First-principles data

PET-OMat-S (machine-learned potential) predicts that tetragonal LaMnSi$_3$ in I4mm has a Voigt–Reuss–Hill shear modulus of 55.98 GPa, an isotropic Young's modulus in the Voigt–Reuss–Hill (VRH) scheme of 142.9 GPa, an elastic stiffness c11 of 175.0 GPa, an elastic stiffness c12 of 59.35 GPa, an elastic stiffness c13 of 73.55 GPa and an elastic stiffness c33 of 200.1 GPa.